Task: estimate the optB88-vdW on rev-vdW-DF2 geometries result for an ordered monolayer of the phosphonic acid C6H7O3P (R-PO(OH)2 → RPO3H* + ½ H2, R = phenyl) on clean molybdenum (110) surface (coverage 4.09 molecules nm⁻², 2 per surface cell) (remark: not checked against measurements; noisy by about 0.05 eV).
Answer: work function of the unfunctionalized surface 4.85 eV

Q: What does r2SCAN+rVV10 on r2SCAN geometries give for an added aluminum atom in amorphous SiO₂ with OH/Si = 1/6 (q = +2 e, Fermi level in mid-gap, arithmetic mean over the global-minimum sites of the cells) (remark: not checked against measurements; the glass is a bond-switching model)?
A: The incorporation energy with respect to bulk Al is 1.78 eV and the solution energy (atomic Al reference) is -1.96 eV.

Task: estimate the r2SCAN-D4//PBE0-D3(BJ) result for the gas-phase reaction In(OMe)3 → In(OMe)2 + OMe (remark: not checked against measurements).
Answer: BDE_298 242.5 kJ/mol

Task: estimate the LAK + Boltzmann transport with a constant mean free path result for NbRuB in Pmma (r2SCAN structure, axes b < c < a) (remark: the same calculation in r2SCAN missed its lab check; a component's sign depends on the scattering that is assumed; so anisotropic that a polycrystal's value can lie far from the mean).
Answer: ordinary R_H at 295 K (H ∥ a, low-field limit, negative if electron-like) -0.457 ×10⁻¹⁰ m³/C, low-field ordinary Hall constant at 295 K for a field applied along the b direction (positive if hole-like) -10.9 ×10⁻¹⁰ m³/C, weak-field ordinary Hall constant at 295 K for a c-axis field (positive if hole-like) -3.68 ×10⁻¹⁰ m³/C and direction-averaged ordinary low-field Hall coefficient R_H at 295 K (negative for electrons) -5.00 ×10⁻¹⁰ m³/C

Task: estimate the r2SCAN result for Si substituting for Sc at the coincidence interface of Al3Sc(111) with N-terminated WC-type TaN(0001) (one solute atom per 0.87 nm², matched at 1:4 surface cells, rotated by 0°, TaN strained by -1.6% and -1.6%) (remark: not checked against measurements; an idealized interface, with no sites tried inside the TaN; the conductor would break within itself first; the fracture surfaces are metastable).
Answer: E_seg^FS, substitutional solute from bulk Al₃Sc to the Al₃Sc fracture surface (negative = bound) -0.99 eV

Task: estimate the HSE06 ΔSCF on r2SCAN geometries result for oxygen-site nitrogen neighboring gallium-site tin (NO–SnGa) in indium gallium zinc oxide in P2/m (Ga and Zn ordered in rows, charge 0, on the O site with 2 Ga at 1.88 to 2.15 Å and 2 Zn at 1.97 Å, atom: N with 1 Ga at 1.88 Å, 2 Zn at 1.95 to 1.96 Å and 1 Sn at 2.06 Å, part of the defect) (remark: such values missed their lab check).
Answer: N 1s BE shift referenced to the nitrogen-on-oxygen defect with charge -1 0.80 eV

Task: estimate the scalar-relativistic LDA result for an isolated neutral K–Sc atom pair (unrestricted formalism, lowest electronic state obtained) (remark: unlike r2SCAN's).
Answer: net number of unpaired electrons at 0.25 Å 0.00 and net number of unpaired electrons at 0.5 Å 2

Task: estimate the r2SCAN-D4//ωB97X-D3(BJ) result for the reaction IrF₃(OH)(g) + e⁻ → IrF₃⁻(g) + OH(g) (remark: not checked against measurements; a ground state's spin is unsure).
Answer: thermochemical threshold at 0 K 0.81 eV

Task: estimate the LC-ωPBE-D3(BJ)/SMD//B3LYP-D4 result for the aqueous cleavage of the Si-O bond of Si(OSiH3)(OH)2-OSiH3 (a cluster model of SiO2) by H3PO4 (3 further explicit waters, etchant at 1 mol/L, associative path) (remark: this method missed its lab check).
Answer: Gibbs free energy barrier at 25 °C (largest rise from the reactants or any preceding minimum) 64.3 kJ/mol and log10(k_Eyring/s⁻¹) per bond at 25 °C with 1 mol/L etchant 1.5

Q: What does r2SCAN+SOC + Boltzmann transport with a constant relaxation time give for AlLa₃C in Pm3̄m (geometry optimized at the r²SCAN level) (remark: the same calculation in r2SCAN missed its lab check on Hall coefficients for a constant mean free path)?
A: The ordinary low-field Hall coefficient R_H at 295 K (negative for electrons) is 10.4 ×10⁻¹⁰ m³/C.

Task: estimate the r2SCAN result for Zn interstitial at the Lomer dislocation in elemental silicon in Fd3̄m (Burgers vector 1/2⟨110⟩, line along ⟨110⟩, glide plane (001), core structure: 5/7 ring, one defect per 15.4 Å of line) (remark: not checked against measurements; the crystal between the cell's cores is strongly sheared).
Answer: charge transition level ε(+2/+1) in the bulk, relative to the VBM 0.03 eV and charge transition level ε(+1/0) in the bulk, relative to the VBM 0.40 eV

Task: estimate the rev-vdW-DF2 result for an ordered monolayer of the sulfonic acid C12H26O3S (R-SO3H → RSO3* + ½ H2, R = dodecyl) on clean cobalt (0001) surface (coverage 3.81 molecules nm⁻², 1 per surface cell).
Answer: no. of gauche bonds in tails 0 per cell, number of adsorbate–surface bonds averaged over the molecules 2 per molecule and average O–Co bond length (molecule–surface) 2.00 angstrom

Q: What does HSE06-D3(BJ)//r2SCAN+rVV10 give for a neutral Ge atom on Si's site in hydrogen-terminated Si(001)-2×1 surface, in-plane strain −1.5% (positive = tensile) (2.29 nm² surface cell) (remark: r2SCAN+rVV10 missed its lab check)?
A: The sixth-layer segregation energy, referenced to the ninth layer, negative if favourable is 0.00 eV.

Q: What does ωB97M-V//ωB97X-D3(BJ) give for the gas-phase dissociation SiMe2(OtBu)⁺ → SiMe2 + OtBu⁺ (rearranged) (remark: not checked against measurements)?
A: The dissociation energy at 0 K is 3.90 eV.

Q: What does r2SCAN ΔSCF give for the O atom (of those within 4 Å) whose 1s level changes most at an O vacancy (charge 0) in a-InGaZnO (In:Ga:Zn = 1:4:1) (remark: not checked against measurements; a learned potential made the glass; some sites include a lasting rearrangement of the glass)?
A: The site-averaged O 1s CLS (8 sites, site BE minus mean O BE in the defect-free film) is -0.21 eV, the E_b(O 1s, lowest of 8 sites) − E_b(O 1s, defect-free film mean) is -1.14 eV, the O 1s BE shift vs. the defect-free film's O mean (highest of 8 sites) is 0.28 eV and the 1σ spread of the O 1s core-level binding-energy shift over 8 sites is 0.45 eV.

Q: What does r2SCAN give for wurtzite-structure GaN containing 8.33 at.% zinc and 8.33 at.% silicon relative to total cations (no applied stress, one SQS realization with cell contents Ga₄₀Zn₄Si₄N₄₈) (remark: not checked against measurements)?
A: The v_L along c at constant D is 8.17 km s⁻¹.

Task: estimate the r2SCAN+rVV10 result for a Zr atom (bonded to 4 N, and to Ru of the surface) of intact adsorbed Zr(NMe2)4 on bare Ru(0001) (coverage 0.99 per nm²).
Answer: smallest bonded Zr–N distance 2.11 angstrom, Zr-N bond length (max) 2.17 angstrom, d(Zr–Ru_surf) 2.86 angstrom and vertical distance above the highest heavy atom of the adsorbate-free surface 2.5 angstrom

Q: What does LAK on r2SCAN geometries give for an O atom (bonded to 2 In and 1 Ga; 2.72 Å from the defect) at interstitial H (charge -1; as H on metal; nearest metals In at 1.9 Å, In at 2.0 Å, Zn at 3.1 Å, Zn at 3.2 Å and In at 3.3 Å) in amorphous In-Ga-Zn oxide (In:Ga:Zn = 2:1:2) (remark: such values missed their lab check; a learned potential made the glass; the structure isn't a minimum in HSE06; usually not the lowest form at this charge)?
A: The ¹⁷O C_Q is 5.48 MHz.

Task: estimate the RPBE result for Ni₃Li₅N₃ in P6̄2m (remark: not checked against measurements).
Answer: electron-phonon coupling parameter 0.0790, transport e-ph coupling strength in the a direction, λ_tr,a 0.0814, transport electron-phonon coupling constant λ_tr along c 0.0719 and logarithmic average phonon frequency ω_log 29.7 meV

Task: estimate the r2SCAN + T-matrix and Boltzmann transport result for magnesium-site yttrium (YMg) in magnesium monoxide in Fm3̄m (charge state +1, free-carrier scattering neglected, defect concentration 1 × 10²⁰ cm⁻³, T = 300 K, RTA) (remark: this method missed its lab check on dopants that give free carriers; the defect's scattering is probably a little low).
Answer: frequency below which phonons carry 50% of the heat 6.1 THz and MFP below which phonons contribute 50% of the lattice thermal conductivity 28 nm

Q: What does RPBE//rev-vdW-DF2 give for Mo(NH₂)Cl₃* → Mo(NH)Cl₃* + H* on the Mo/N-terminated β-Mo₂N(001) surface?
A: The activation energy from the adsorbed reactant is 1.37 eV.

Task: estimate the PBEsol result for Co substituting for Ru at the Σ3 (111)[1-10] symmetric tilt grain boundary in CsCl-type RuAl (1.62 solute atoms per nm²) (remark: the functionals differ on the solute's moment).
Answer: moment on the Co solute atom 0.00 μB

Task: estimate the optB88-vdW//rev-vdW-DF2 result for CHNH₂_ads → CNH₂_ads + H_ads on silicon-terminated TiSi₂(111) with the C54 structure (remark: not checked against measurements).
Answer: reaction energy with each species adsorbed separately 0.35 eV

Task: estimate the transition-state theory on rev-vdW-DF2//r2SCAN+rVV10 result for bis(tert-butylimido)bis(dimethylamido)molybdenum adsorbed on a full inhibitor layer of trimethoxy(propyl)silane (bound by Si(nPr)(OMe)3 + H* → SiC5H13O2* + CH4O; 2.8 per nm²), less one molecule per cell, on amorphous SiO₂ surface bearing 4.1 OH groups per nm² (1.45 nm² supercell) (remark: not checked against measurements; one patch of a glass that a learned potential made; the slab has a lower form; with estimated vibrations).
Answer: k_B T² d ln k_des/dT for molecular desorption at 250 °C 0.74 eV, log10 k_des (k_des in s⁻¹) for desorption of the intact molecule at 150 °C 10.9 and log10 k_des (k_des in s⁻¹) for desorption of the intact molecule at 250 °C 12.6